DFT results

When CoSi2 in Fm-3m (fluorite-type structure, under a constant hydrostatic pressure of 4 GPa, in shear on (001) along [110], other stresses relaxed, stress and strain counted from the hydrostatic state) is calculated with PBEsol (remark: past the first instability in r2SCAN), the shear stress based on instantaneous area at a shear strain γ of 14% is 10.8 GPa, the shear stress based on instantaneous area at a shear strain γ of 14.9% is 10.9 GPa, the shear stress based on instantaneous area at a shear strain γ of 15.8% is 11.2 GPa, the shear stress based on instantaneous area at a shear strain γ of 17.5% is 12.3 GPa, the shear stress based on instantaneous area at a shear strain γ of 21% is 16.1 GPa and the shear stress based on instantaneous area at a shear strain γ of 24.5% is 19.9 GPa.
When MgO in Fm-3m (sheared along [110] on (001), cell otherwise free to relax) is calculated with r2SCAN, the shear stress based on instantaneous area at a shear strain γ of 1.4% is 2.23 GPa, the shear stress based on instantaneous area at a shear strain γ of 3.5% is 5.54 GPa, the shear stress based on instantaneous area at a shear strain γ of 7% is 10.8 GPa, the shear stress based on instantaneous area at a shear strain γ of 10.5% is 15.7 GPa, the shear stress based on instantaneous area at a shear strain γ of 14% is 19.9 GPa and the shear stress based on instantaneous area at a shear strain γ of 17.5% is 23.1 GPa.
When Ta in Im-3m (in shear on (110) along [1-11], other stresses relaxed) is calculated with r2SCAN, the shear stress based on instantaneous area at a shear strain γ of 1.4% is 0.79 GPa, the shear stress based on instantaneous area at a shear strain γ of 3.5% is 2.05 GPa, the shear stress based on instantaneous area at a shear strain γ of 7% is 3.96 GPa, the shear stress based on instantaneous area at a shear strain γ of 10.5% is 5.12 GPa and the shear stress based on instantaneous area at a shear strain γ of 11.4% is 5.15 GPa.
We ran RPBE on CeO2 in Fm-3m (fluorite-type structure, in shear on (001) along [110], other stresses relaxed) and found that its shear stress based on instantaneous area at a shear strain γ of 1.4% is 0.56 GPa, its shear stress based on instantaneous area at a shear strain γ of 3.5% is 1.40 GPa, its shear stress based on instantaneous area at a shear strain γ of 7% is 2.73 GPa, its shear stress based on instantaneous area at a shear strain γ of 10.5% is 3.96 GPa, its shear stress based on instantaneous area at a shear strain γ of 14% is 5.01 GPa and its shear stress based on instantaneous area at a shear strain γ of 17.5% is 5.85 GPa.
We ran PBEsol on ZrO2 in P4_2/nmc (tetragonal structure, in shear on (010) along [001], other stresses relaxed) and found that its shear stress based on instantaneous area at a shear strain γ of 5.7% is 1.02 GPa, its shear stress based on instantaneous area at a shear strain γ of 6.1% is 0.97 GPa and its shear stress based on instantaneous area at a shear strain γ of 7% is 0.86 GPa.
We ran r2SCAN on an ordered alloy with B on 1 of 8 Al sites in AlN in P63mc (wurtzite structure, neutral Al7BN8 cell of symmetry P3m1, in shear on (10-10) along [-12-10], other stresses relaxed) (remark: past the peak, where the crystal may have given way) and found that its shear stress based on instantaneous area at a shear strain γ of 13% is 12.5 GPa.
We ran r2SCAN on Pt in Fm-3m (sheared along [001] on (110), cell otherwise free to relax) (remark: a lower, probably false magnetic state was set aside; sensitive to the electronic smearing; past the first instability in r2SCAN) and found that its shear stress based on instantaneous area at a shear strain γ of 17.5% is 4.59 GPa.
We ran PBEsol on WSi2 in I4/mmm (C11b, shear along [1-11] on (110) superimposed on a constant 8 GPa hydrostatic pressure, remaining stresses relaxed, stress and strain zeroed at the hydrostatic state) and found that its shear stress based on instantaneous area at a shear strain γ of 1.4% is 2.96 GPa, its shear stress based on instantaneous area at a shear strain γ of 3.5% is 7.33 GPa, its shear stress based on instantaneous area at a shear strain γ of 7% is 14.1 GPa, its shear stress based on instantaneous area at a shear strain γ of 10.5% is 20.0 GPa, its shear stress based on instantaneous area at a shear strain γ of 14% is 24.9 GPa and its shear stress based on instantaneous area at a shear strain γ of 17.5% is 28.5 GPa.
When Mo in Im-3m (sheared along [1-10] on (110), cell otherwise free to relax) is calculated with r2SCAN, the shear stress based on instantaneous area at a shear strain γ of 17.5% is 18.8 GPa, the shear stress based on instantaneous area at a shear strain γ of 18.4% is 18.1 GPa, the shear stress based on instantaneous area at a shear strain γ of 19.2% is 17.4 GPa and the shear stress based on instantaneous area at a shear strain γ of 21% is 15.6 GPa.
When ZrN in Fm-3m (sheared along [11-2] on (111), cell otherwise free to relax) is calculated with r2SCAN, the shear stress based on instantaneous area at a shear strain γ of 1.4% is 2.43 GPa, the shear stress based on instantaneous area at a shear strain γ of 3.5% is 6.15 GPa, the shear stress based on instantaneous area at a shear strain γ of 7% is 12.5 GPa, the shear stress based on instantaneous area at a shear strain γ of 10.5% is 18.4 GPa, the shear stress based on instantaneous area at a shear strain γ of 14% is 23.8 GPa and the shear stress based on instantaneous area at a shear strain γ of 17.5% is 28.3 GPa.
We ran PBEsol on NiSi in Pnma (MnP-type, b < a < c, (001)[010] shear, all other stress components relaxed) (remark: not well converged with the k-mesh, so an early peak may not be real) and found that its shear stress based on instantaneous area at a shear strain γ of 1.4% is 1.64 GPa, its shear stress based on instantaneous area at a shear strain γ of 3.5% is 4.04 GPa, its shear stress based on instantaneous area at a shear strain γ of 7% is 7.36 GPa, its shear stress based on instantaneous area at a shear strain γ of 8.8% is 8.30 GPa, its shear stress based on instantaneous area at a shear strain γ of 10.5% is 8.70 GPa and its shear stress based on instantaneous area at a shear strain γ of 11.4% is 8.63 GPa.
When Cu in Fm-3m (in shear on (001) along [100], other stresses relaxed) is calculated with PBEsol, the shear stress based on instantaneous area at a shear strain γ of 12.2% is 7.03 GPa and the shear stress based on instantaneous area at a shear strain γ of 14% is 5.43 GPa.
We ran r2SCAN on TaN in P-6m2 (WC prototype, fully relaxed shear in the (10-11)[-12-10] slip system) and found that its shear stress based on instantaneous area at a shear strain γ of 1.4% is 3.33 GPa, its shear stress based on instantaneous area at a shear strain γ of 3.5% is 8.40 GPa, its shear stress based on instantaneous area at a shear strain γ of 7% is 16.7 GPa, its shear stress based on instantaneous area at a shear strain γ of 10.5% is 23.8 GPa, its shear stress based on instantaneous area at a shear strain γ of 14% is 29.1 GPa and its shear stress based on instantaneous area at a shear strain γ of 17.5% is 31.6 GPa.
When ZrB2 in P6/mmm (AlB2 prototype, fully relaxed shear in the (10-11)[-12-10] slip system) is calculated with r2SCAN, the shear stress based on instantaneous area at a shear strain γ of 29.8% is 7.41 GPa.
When La2O3 in P-3m1 (A-type structure, in shear on (10-11) along [-12-10], other stresses relaxed) is calculated with r2SCAN (remark: the indices depend on the axes' setting, which may be turned 180° about c from the usual one), the shear stress based on instantaneous area at a shear strain γ of 21% is 4.12 GPa, the shear stress based on instantaneous area at a shear strain γ of 24.5% is 4.50 GPa, the shear stress based on instantaneous area at a shear strain γ of 28% is 4.66 GPa, the shear stress based on instantaneous area at a shear strain γ of 31.5% is 4.63 GPa and the shear stress based on instantaneous area at a shear strain γ of 35% is 4.39 GPa.
When Ge in Fd-3m (sheared along [110] on (001), cell otherwise free to relax) is calculated with RPBE, the shear stress based on instantaneous area at a shear strain γ of 1.4% is 0.73 GPa, the shear stress based on instantaneous area at a shear strain γ of 3.5% is 1.81 GPa, the shear stress based on instantaneous area at a shear strain γ of 7% is 3.49 GPa, the shear stress based on instantaneous area at a shear strain γ of 10.5% is 5.00 GPa, the shear stress based on instantaneous area at a shear strain γ of 14% is 6.36 GPa and the shear stress based on instantaneous area at a shear strain γ of 17.5% is 7.43 GPa.
We ran rev-vdW-DF2 on C in P6_3/mmc (layered graphitic form, fully relaxed shear deformation on the (0001)[1-100] slip system) (remark: so low a stress is rough, and there may be a later peak) and found that its shear stress based on instantaneous area at a shear strain γ of 1.4% is 0.06 GPa, its shear stress based on instantaneous area at a shear strain γ of 3.5% is 0.14 GPa, its shear stress based on instantaneous area at a shear strain γ of 5.2% is 0.19 GPa, its shear stress based on instantaneous area at a shear strain γ of 6.1% is 0.20 GPa, its shear stress based on instantaneous area at a shear strain γ of 6.6% is 0.21 GPa and its shear stress based on instantaneous area at a shear strain γ of 7% is 0.20 GPa.
When SiC in P63mc (4H polytype, in shear on (10-10) along [0001], other stresses relaxed) is calculated with PBEsol, the shear stress based on instantaneous area at a shear strain γ of 21% is 28.9 GPa, the shear stress based on instantaneous area at a shear strain γ of 24.5% is 31.6 GPa, the shear stress based on instantaneous area at a shear strain γ of 26.2% is 32.2 GPa, the shear stress based on instantaneous area at a shear strain γ of 26.7% is 32.3 GPa, the shear stress based on instantaneous area at a shear strain γ of 27.1% is 32.4 GPa and the shear stress based on instantaneous area at a shear strain γ of 27.6% is 31.8 GPa.
We ran PBEsol on TiSi2 in Fddd (C54 cell with b < a < c, fully relaxed shear deformation in the (001)[110] slip system) and found that its shear stress based on instantaneous area at a shear strain γ of 1.4% is 1.16 GPa, its shear stress based on instantaneous area at a shear strain γ of 3.5% is 2.90 GPa, its shear stress based on instantaneous area at a shear strain γ of 7% is 5.89 GPa, its shear stress based on instantaneous area at a shear strain γ of 10.5% is 8.89 GPa, its shear stress based on instantaneous area at a shear strain γ of 14% is 11.7 GPa and its shear stress based on instantaneous area at a shear strain γ of 17.5% is 14.1 GPa.
When an ordered alloy with Ge on 1 of 16 Si sites in Si in Fd-3m (neutral Si15Ge cell of symmetry F-43m, in shear on (111) along [11-2], other stresses relaxed) is calculated with PBEsol, the shear stress based on instantaneous area at a shear strain γ of 1.4% is 0.73 GPa, the shear stress based on instantaneous area at a shear strain γ of 3.5% is 1.76 GPa, the shear stress based on instantaneous area at a shear strain γ of 7% is 3.25 GPa, the shear stress based on instantaneous area at a shear strain γ of 10.5% is 4.41 GPa, the shear stress based on instantaneous area at a shear strain γ of 14% is 5.31 GPa and the shear stress based on instantaneous area at a shear strain γ of 17.5% is 5.88 GPa.
When Si3N4 in P6_3/m (isostructural with β-Si3N4, shear plane (01-10), shear direction [2-1-10], remaining stresses relaxed) is calculated with r2SCAN (remark: past the peak, where the crystal may have given way), the shear stress based on instantaneous area at a shear strain γ of 20.6% is 20.5 GPa.
We ran r2SCAN on SrTiO3 in Pm-3m (cubic perovskite, (110)[1-10] shear, remaining stress components relaxed) (remark: in r2SCAN the structure is unstable, or nearly so, even before it's strained) and found that its shear stress based on instantaneous area at a shear strain γ of 1.4% is 1.70 GPa, its shear stress based on instantaneous area at a shear strain γ of 3.5% is 4.23 GPa, its shear stress based on instantaneous area at a shear strain γ of 7% is 8.31 GPa, its shear stress based on instantaneous area at a shear strain γ of 10.5% is 12.1 GPa, its shear stress based on instantaneous area at a shear strain γ of 14% is 15.4 GPa and its shear stress based on instantaneous area at a shear strain γ of 17.5% is 18.2 GPa.
We ran PBEsol on ZnO in P6_3mc (WZ, (10-11)[-12-10] shear loading, other σ_ij = 0) and found that its shear stress based on instantaneous area at a shear strain γ of 31.5% is 6.34 GPa.
We ran r2SCAN on Ir in Fm-3m (in shear on (111) along [1-10], other stresses relaxed) (remark: past the first instability in r2SCAN) and found that its shear stress based on instantaneous area at a shear strain γ of 12.2% is 21.5 GPa, its shear stress based on instantaneous area at a shear strain γ of 14% is 22.5 GPa, its shear stress based on instantaneous area at a shear strain γ of 15.8% is 22.3 GPa and its shear stress based on instantaneous area at a shear strain γ of 17.5% is 21.2 GPa.